Simulation summary

DyVO4 (I41/amd) | PBEsol+U | total magnetic moment per atom 0.83 μ_B/atom